| Formula | Space group | Case | Functional | Remark | Result |
|---|---|---|---|---|---|
| ordered Na0.5Li0.5BeSb | P-3m1, #164 | +2.4% uniaxial strain along [11-20] | r2SCAN meta-GGA | - | computed minimum vertical band gap 2.051 eV |
| BeZn4Se5 | R3m, #160 | - | r2SCAN+D3(BJ)-ATM | - | hole conductivity effective mass (directional harmonic mean) 0.330 m0 |
| Mo4VRu | P4/mmm, #123 | on the lattice of Nb4VRu | r2SCAN meta-GGA | - | average nearest-neighbor distance 2.754 Å; mean distance d_avg of the 14 nearest atoms from the Mo site 2.957 Å |
| SrIrO3 | Imma, #74 | - | rMGGAC | - | DOS near EF (about ±0.2 eV) 0.765 states/eV per atom |
| GaAlBP3 | P3m1, #156 | +1.5% biaxial strain in the (0001) plane | GW (G₀W₀@HSE06) | - | computed minimum vertical band gap 2.094 eV |
| ordered CdGe0.5Si0.5As0.5P1.5 | P1, #1 | - | PET-OMAD-S (machine-learned potential) | - | transverse acoustic velocity vT in polycrystalline form 2.704 km s⁻¹; Debye temperature (elastic) 320.1 K |
| SrHfSi2O7 | Cmcm, #63 | - | SevenNet-l3i5+D3(BJ) (machine-learned potential) | - | bulk elastic modulus 98 GPa |
| ordered Ge0.5Si0.5O2 | P2221, #17 | - | DFT (PBEsol) | - | lowest zone-center optical phonon frequency (negative if imaginary) 37.85 1/cm |
| CrMo3Ru2 | R-3m, #166 | +1.2% biaxial strain in the (11-20) plane | HISS | - | DOS near EF (about ±0.2 eV) 0.514 states/eV per atom; strain energy per atom 6.365 meV atom⁻¹; direction-averaged in-plane stress σip (positive for tension) 5.811 GPa |
| PdAu | P-3m1, #164 | - | PBEsol+DMFT | - | computed bandgap 0.0 eV |
| C4Te6 | P21/c | - | GW (G₀W₀@HSE06) | - | computed bandgap 1.2 eV |
| Sr2WCO6 | P-1, #2 | - | vdW-DF-cx | doubtful | conduction-band effective mass 0.36 m0 |
| Sr2MgAlIn2 | Cm, #8 | +2.25% uniaxial strain along [010] | HSE06 hybrid DFT | - | DOS near EF (about ±0.2 eV) 0.350 states/eV per atom; strain energy per atom 3.069 meV atom⁻¹; axial stress under uniaxial loading (tensile positive) 1.306 GPa |
| IrAgCu2 | P4/mmm, #123 | - | r2SCAN meta-GGA | - | DOS near EF (about ±0.2 eV) 0.880 states/eV per atom; mean carrier speed at the Fermi energy 3.588 10⁵ m/s |
| CsTl2NbSe4 | I-42m, #121 | - | AM05 | - | hole conductivity effective mass (directional harmonic mean) 0.584 m0 |
| La2PtAl | Amm2, #38 | - | HSE06 hybrid DFT | - | mean atomic volume 27 Å3/atom |
| HgTl2PbCl4 | C2/m | -3% biaxial strain in the (100) plane | DFT (PBEsol) | - | strain energy per atom 4.486 meV atom⁻¹; direction-averaged in-plane stress σip (positive for tension) -0.817 GPa |
| WMo2C3 | Cm, #8 | - | r2SCAN meta-GGA | - | ΔEf -0.2 eV/atom |
| ordered K0.5Li0.5BeAs | P-3m1, #164 | - | mBEEF | - | conduction-band effective mass 0.56 m0 |
| AuAlS2 | C2, #5 | - | DFT (PBEsol) | - | Debye temperature (elastic) 209.9 K; hole conductivity effective mass (directional harmonic mean) 0.394 m0 |
| ordered Pd3AuMg1.5Cd0.5 | I4mm, #107 | - | HSE06 hybrid DFT | - | mean atomic volume 16 Å3/atom |
| Y3As2 | R-3m | - | DFT (PBEsol) | - | ΔEf -1.2 eV/atom |
| FePt2Ni | P4/mmm, #123 | - | HSEsol | - | lowest zone-center optical phonon frequency (negative if imaginary) 108.5 1/cm |
| ordered Ga0.25Al0.75 | Cmmm, #65 | - | r2SCAN+SOC | - | computed bandgap 0.0 eV |
| AlGaSe5 | I-4, #82 | at 2 GPa | r2SCAN meta-GGA | - | computed minimum vertical band gap 2.101 eV |
| A15 Nb3Sn | Pm-3n | +1.6% uniaxial strain along [001], other dimensions held | DFT-LDA | - | DOS near EF (about ±0.2 eV) 1.409 states/eV per atom |
| ScHfZr3 | Cm, #8 | +1.6% biaxial strain in the (001) plane | r2SCAN meta-GGA | without LO-TO splitting | highest Γ-point phonon frequency 193 1/cm |
| Fe3Si | Fm-3m, #225 | - | DFT (PBEsol) | without LO-TO splitting | highest Γ-point phonon frequency 349 1/cm |
| V3Ge | P4/mmm | - | r2SCAN meta-GGA | - | DOS near EF (about ±0.2 eV) 0.974 states/eV per atom; mean carrier speed at the Fermi energy 2.302 10⁵ m/s; intraband plasma frequency ωp (isotropic average) 3.865 eV; intraband plasma energy for polarisation parallel to the basal plane 3.688 eV; Drude plasma frequency for light polarized along c 4.196 eV; directionally averaged resistivity–mean free path product 8.965 10⁻¹⁶ Ω m² |
| ScZr4Al | Cmmm, #65 | - | DFT (PBEsol) | - | Debye temperature (elastic) 275.6 K |
| ordered Li0.5K0.5AlS2 | I-4, #82 | - | r2SCAN meta-GGA | - | conduction-band effective mass 0.37 m0 |
| Ti2Rh | I4/mmm, #139 | -3% uniaxial strain along [001] | HSE06 hybrid DFT | - | mean atomic volume 15 Å3/atom |